First-principles data

Q: What does HSE06 give for IK (P-6m2, hexagonal)?
A: The calculated least direct gap is 4.70 eV.
Experiment gives IK (rocksalt, Fm-3m) a band gap of 6.3 eV (80 K, direct, Γ15(3/2)-Γ1 interband threshold, optical absorption).

Q: What does r2SCAN give for CsAlVF6 (F-43m)?
A: The volume is 14.4 Å³/atom.

Task: estimate the HSE06 result for FK2Ni2Te2 (I4/mmm, tetragonal).
Answer: calculated band gap 0.00 eV

Task: estimate the PBE result for PdRuTi2 (Fm-3m, cubic).
Answer: energy of formation -0.56 eV/atom